First-principles data

Q: What does r2SCAN+rVV10 give for CdS2O3·2H2O (P21/c)?
A: The Bader volume averaged over Cd sites is 16.0 Å^3, the Bader volume averaged over H sites is 1.8 Å^3, the Bader volume averaged over S sites is 16.4 Å^3 and the Bader volume averaged over O sites is 16.0 Å^3.

Q: What does r2SCAN+rVV10 give for LiH2SI (Pmma)?
A: The modulus of the hydrogen nuclear quadrupole coupling e²Qq/h is 0.135 MHz, the highest NQR transition frequency for H is 0.106 MHz, the electric field gradient V_zz at S is -20.2 ×10²¹ V/m², the quadrupole asymmetry parameter for sulfur is 0.64, the modulus of the sulfur nuclear quadrupole coupling e²Qq/h is 33.9 MHz and the highest NQR transition frequency for S is 18.1 MHz.

Task: estimate the r2SCAN result for PdSi3As2 (#1).
Answer: cell volume per atom 18.7 A^3/atom

Q: What does r2SCAN give for Bi5VTi10 (#97)?
A: The shear modulus of elasticity is 52.1 GPa, the Young modulus is 132 GPa, the negative ratio of transverse to axial strain is 0.27, the mass density is 8.41 g/cm^3, the bulk modulus is 94.2 GPa and the universal anisotropy index A^U is 0.40.

Task: estimate the r2SCAN result for Ru9W2V (#123).
Answer: real part of the relative permittivity at 633 nm -6.2 and ε_2 at 633 nm 37

Q: What does r2SCAN give for AmBO3 (Pnma)?
A: The electron m* (∥ c) is 3.9 mₑ and the m_e*[010] is 6.5 mₑ.

Task: estimate the r2SCAN result for AlPd2Mg3Y3 (#189).
Answer: cell volume per atom 22.4 A^3/atom

Q: What does r2SCAN give for Bi3Nb12Sb (#47)?
A: The bare Drude plasma energy is 2.10 eV, the position of the lowest plasmon resonance is 19.73 eV, the solar energy absorption of an opaque layer is 40 %, the daylight transmittance of a 10 nm film is 14 %, the width of the hyperbolic frequency range is 0.00 eV and the average imaginary part of the interband relative permittivity (800–2500 nm) is 48.

Q: What does r2SCAN give for PuPdS2 (#14)?
A: The N(E_F) with SOC is 0.65 per eV per atom.

Task: estimate the r2SCAN result for Bi3NaO4I2 (#38).
Answer: energy above hull (E_hull) 0.0 meV per atom, cohesive energy 3.49 eV/atom, mass density 7.45 g/cm^3 and E_form (SOC) -1.170 eV/atom

Task: estimate the r2SCAN result for Hf2Cu3 (I4/mmm).
Answer: cell volume per atom 15.6 A^3/atom

Q: What does r2SCAN+rVV10 shifted to the HSE06 gap give for C13H8BrN3O (#2)?
A: The refractive index at 589 nm at 42° to the c axis is 1.60, the n (λ = 589 nm, E at 51° to b) is 1.87 and the refractive index at 589 nm for light polarized at 31° to a is 2.44.

Task: estimate the r2SCAN+rVV10 result for C11H17Br2N3Zn (#2).
Answer: calculated direct gap E_g^dir 2.55 eV

Q: What does r2SCAN give for Cu2Sn (P4/nmm)?
A: The cell volume per atom is 15.7 A^3/atom.

Task: estimate the r2SCAN result for Bi8AuNi3 (#148).
Answer: per-atom electron population of the occupied Ni(3d) states 8.9, nickel 3d band centre (filled states only, Fermi level at zero) -1.96 eV, per-atom electron population of the occupied Au(5d) states 9.6, gold 5d band centre (filled states only, Fermi level at zero) -4.96 eV, per-atom electron population of the occupied Bi(6s) states 1.9 and bismuth 6s band centre (filled states only, Fermi level at zero) -11.01 eV

Task: estimate the r2SCAN result for SnNbHf2 (#123).
Answer: intraband plasma frequency 4.10 eV, root mean square (RMS) electron velocity on the Fermi surface 4.66 ×10⁵ m/s, interconnect figure of merit ρλ 14.2 ×10⁻¹⁶ Ω m², smallest principal plasma frequency 4.04 eV, largest principal plasma frequency 4.22 eV and resistivity–mean free path product along the best axis 13.1 ×10⁻¹⁶ Ω m²

Task: estimate the r2SCAN result for In3CrS6 (R3).
Answer: highest spin moment in any atom-centred sphere 2.75 μB

Task: estimate the r2SCAN result for IrTi4C2 (#63).
Answer: 450 nm reflectance 49 %, 550 nm reflectance 49 %, 633 nm reflectance 52 % and 650 nm reflectance 53 %

Q: What does r2SCAN give for BiNbHf2 (#123)?
A: The bare Drude plasma energy is 4.28 eV, the smallest eigenvalue of the unscreened plasma frequency tensor is 3.78 eV, the position of the lowest plasmon resonance is 12.89 eV, the solar energy absorption of an opaque layer is 46 %, the daylight transmittance of a 10 nm film is 23 % and the width of the hyperbolic frequency range is 0.00 eV.

Q: What does r2SCAN give for Pr(SO4)(OH) (P21/c)?
A: The hole effective mass m_h* at 4° to the [10−1] axis is 1.7 mₑ, the hole effective mass m_h* at 22° from the (100) normal is 3.9 mₑ and the effective hole mass parallel to b is 42 mₑ.

Task: estimate the r2SCAN result for SmCuP2 (I4/mmm).
Answer: Bader volume averaged over Sm sites 17.2 Å^3, Bader volume averaged over Cu sites 11.7 Å^3 and Bader volume averaged over P sites 20.7 Å^3

Q: What does r2SCAN give for Ba2Pt2In (Immm)?
A: The g(E_F) is 0.58 per eV per atom.

Q: What does r2SCAN give for RhMoNbTa (#99)?
A: The imaginary part of the dielectric constant due to interband transitions at 3 eV is 21 and the imaginary part of the dielectric constant due to interband transitions at 5 eV is 15.

Q: What does r2SCAN give for ScCu3Si2 (Immm)?
A: The imaginary part of the dielectric constant due to interband transitions at 0.5 eV is 42, the imaginary part of the dielectric constant due to interband transitions at 0.75 eV is 30, the imaginary part of the dielectric constant due to interband transitions at 1 eV is 26, the imaginary part of the dielectric constant due to interband transitions at 1.25 eV is 20, the imaginary part of the dielectric constant due to interband transitions at 1.5 eV is 20 and the imaginary part of the dielectric constant due to interband transitions at 2 eV is 24.